First-principles data

Crystal & Space group & Case & Theory & Remark & Result \\
\hline
orthorhombic Mn$_3$PtB$_4$ & Pmmm, orthorhombic & - & r2SCAN & - & net magnetic moment 0.0 μB per atom \\
orthorhombic YSn$_3$ & Amm2, orthorhombic & - & r2SCAN & - & volume 27 Å³ per atom \\
rhombohedral Cs$_2$La$_2$GeTe$_2$ & R$\bar{3}$m, rhombohedral & (0001) facet & r2SCAN+rVV10 & - & work function 2.1 eV \\
triclinic Sr$_8$CrSn$_7$O$_{24}$ & P$\bar{1}$, triclinic & (101) facet & r2SCAN & may be polar & surface energy 1.4 J/m² \\
tetragonal RbRh$_2$HgSn$_5$ & I4/mcm, tetragonal & - & r2SCAN & - & formation energy -0.3 eV per atom \\
trigonal LaGeAsO$_6$ & P312, trigonal & (2$\bar{1}$$\bar{1}$2) facet & r2SCAN & - & surface energy 1.1 J/m² \\
rhombohedral RbZrAsSe & R3m, rhombohedral & - & r2SCAN & - & density 4.96 g/cm³; energy above competing phases 75 meV/atom; cohesive energy 4.25 eV/atom \\
tetragonal Ir$_2$Si & P4/nmm, tetragonal & - & r2SCAN & - & formation energy -0.3 eV per atom \\